Computed values

Crystal  Space group  Method  Equilibrium morphology flatness (slabs optimized with a machine-learning force field alone)  Wulff shape elongation (slabs relaxed with an MLIP only)
magnesium thioaluminate (MgAl<sub>2</sub>S<sub>4</sub>)  No. 227  PET-OMat, on slabs that it relaxed and DFT didn't  1  1